Simulation summary

DFT (r2SCAN) predicts that Sr2YGaS5 (Cmc21) has a shear modulus of 26.9 GPa, a Young's modulus of 68.3 GPa, a Poisson ratio of 0.27, a density of 3.79 g/cm³, a hydrostatic bulk modulus of 47.9 GPa and a universal anisotropy index of 0.96.
DFT (r2SCAN) predicts that Ti2Pd3Cu (P4mm) has a shear modulus of 57.6 GPa, a Young's modulus of 156 GPa, a Poisson ratio of 0.35, a density of 8.99 g/cm³, a hydrostatic bulk modulus of 174 GPa and a universal anisotropy index of 2.6.
r2SCAN+U predicts that Mg3VO4 (Cmmm) has a shear modulus of 127 GPa, a Young's modulus of 306 GPa, a Poisson ratio of 0.20, a density of 4.10 g/cm³, a hydrostatic bulk modulus of 172 GPa and a universal anisotropy index of 0.01.
r2SCAN+rVV10 gives La3MgN (Cmmm) a shear modulus of 28.9 GPa, a Young's modulus of 72.9 GPa, a Poisson ratio of 0.26, a density of 5.48 g/cm³, a hydrostatic bulk modulus of 50.3 GPa and a universal anisotropy index of 0.19.